trigonal KNaTeBr6 in P312, V_Br (q = 0) center, 27-atom supercell
functional: DFT-HSE06
calculated HOMO-LUMO gap: 1.581 eV
net magnetic moment of the simulation cell (spin only): 1 μB
largest atomic spin magnetic moment: 0.404 μB